Simulation summary

We ran DFT-LDA on a nanosheet of MgP2SnS6 (both in-plane lattice constants changed by +1.6%) and found that its harmonic mean of the directional hole effective masses is 0.746 m_0, its elastic strain energy is 3.618 meV atom⁻¹ and its mean in-plane 2D stress (positive = tensile) is 1.111 N/m.

When SnGeSe2 in Pmn2_1 is calculated with SCAN, the harmonic mean of the directional hole effective masses is 0.222 m_0.

When AlB5N3P3 in Amm2 is calculated with r2SCAN+D3(BJ), the harmonic mean of the directional hole effective masses is 0.242 m_0.

When GeZnO2 in R-3m is calculated with PBE+rVV10L, the harmonic mean of the directional hole effective masses is 0.630 m_0.

We ran GLLB-SC on SnGe7S2Se6 in Pm and found that its harmonic mean of the directional hole effective masses is 0.538 m_0.

When a nanosheet of MoSSe is calculated with DFT (PBE) (remark: doubtful), the harmonic mean of the directional hole effective masses is 4.803 m_0.

When LaLuF6 in P2/m is calculated with DFT (PBE), the harmonic mean of the directional hole effective masses is 3.760 m_0.

When ZrGeO4 in P-4m2 (under an applied pressure of 3 GPa) is calculated with DFT (PBEsol) (remark: doubtful), the harmonic mean of the directional hole effective masses is 1.525 m_0.

We ran r2SCAN meta-GGA on wurtzite-derived ZnSiN2 (biaxial ε_∥ = -0.5%, (001) plane) and found that its harmonic mean of the directional hole effective masses is 1.210 m_0, its elastic strain energy is 0.919 meV atom⁻¹ and its mean in-plane stress σ_∥ (positive = tensile) is -2.437 GPa.

When Pb2RbI5 in I4/mcm is calculated with r2SCAN+D3(BJ), the harmonic mean of the directional hole effective masses is 0.953 m_0.

When YAg3Br6 in Fm-3m (constrained to the Na3YBr6 lattice) is calculated with DFT (PBEsol) (remark: doubtful: the gap is so narrow that the bands may be inverted), the harmonic mean of the directional hole effective masses is 0.613 m_0.

We ran DFT (PBEsol) on SnBaP2O8 in P-3m1 (remark: doubtful) and found that its harmonic mean of the directional hole effective masses is 1.485 m_0.

We ran r2SCAN meta-GGA on SrAl2TiO6 in R32 and found that its harmonic mean of the directional hole effective masses is 1.329 m_0.

When AgCuBrI in R3m is calculated with PBE+D3(BJ), the harmonic mean of the directional hole effective masses is 0.553 m_0.

We ran PBE+D3(BJ) on W4S3Se5 in Pm ([010]–[001] shear strain: +1.2%) and found that its harmonic mean of the directional hole effective masses is 0.747 m_0, its elastic strain energy is 0.201 meV atom⁻¹ and its shear stress is 0.278 GPa.

When GeCO4 in C2 is calculated with DFT (PBE), the harmonic mean of the directional hole effective masses is 3.989 m_0.

We ran GLLB-SC on tetragonal perovskite TiBaO3 (uniaxial strain ∥ [001]: -1.5%) (remark: doubtful) and found that its harmonic mean of the directional hole effective masses is 1.405 m_0.

We ran mBJ on LuNbO4 in P-4m2 (remark: doubtful) and found that its harmonic mean of the directional hole effective masses is 2.089 m_0.

When LaNaO2 in R-3m is calculated with DFT (PBE) (remark: doubtful), the harmonic mean of the directional hole effective masses is 1.210 m_0.

We ran DFT (PBE) on Pb2SeTe in Pm (biaxial ε_∥ = +1.5%, (010) plane) and found that its harmonic mean of the directional hole effective masses is 0.189 m_0 and its mean in-plane stress σ_∥ (positive = tensile) is 0.783 GPa.

When MoSeTe in R3m is calculated with DFT (PBE), the harmonic mean of the directional hole effective masses is 1.057 m_0.

We ran DFT (PBEsol) on CuPt-ordered Ga2PAs and found that its harmonic mean of the directional hole effective masses is 0.138 m_0, its G_H is 48.04 GPa, its Hill Young's modulus E_H is 119.3 GPa, its elastic tensor component C11 is 149.1 GPa and its elastic tensor component C12 is 45.22 GPa.

When Al2Ga3InN6 in Pm (uniaxial strain ∥ [010]: +2%) is calculated with DFT (PBEsol) (remark: doubtful), the harmonic mean of the directional hole effective masses is 0.474 m_0.

When SiGe5N8 in I-4 (biaxial ε_∥ = +2%, (001) plane) is calculated with DFT (PBE) (remark: doubtful), the harmonic mean of the directional hole effective masses is 1.588 m_0.

When NbTaO5 in P2_1/m ([100]–[010] shear strain: +3.38%) is calculated with DFT (PBE), the harmonic mean of the directional hole effective masses is 2.244 m_0.

We ran MS2 on a nanosheet of InSe (both in-plane lattice constants changed by -0.75%) and found that its harmonic mean of the directional hole effective masses is 4.172 m_0.

When BaCaHf2O6 in P4/mmm (on the lattice of BaSrHf2O6) is calculated with r2SCAN meta-GGA (remark: doubtful), the harmonic mean of the directional hole effective masses is 1.321 m_0.

We ran GLLB-SC on a nanosheet of MgSnO2 (both in-plane lattice constants changed by +2%) and found that its harmonic mean of the directional hole effective masses is 1.335 m_0.

When Zr2PbSnO6 in Pmm2 is calculated with r2SCAN meta-GGA, the harmonic mean of the directional hole effective masses is 0.605 m_0.

We ran DFT (PBE) on AlInCu2O4 in C2/m (remark: doubtful) and found that its harmonic mean of the directional hole effective masses is 3.019 m_0.

We ran RPBE on Ta2O5 in Cmmm and found that its harmonic mean of the directional hole effective masses is 2.264 m_0.

When AlFe2BiO6 in R3 is calculated with revTPSS, the harmonic mean of the directional hole effective masses is 1.468 m_0 and the max. atomic spin moment m_s is 3.779 Bohr magnetons.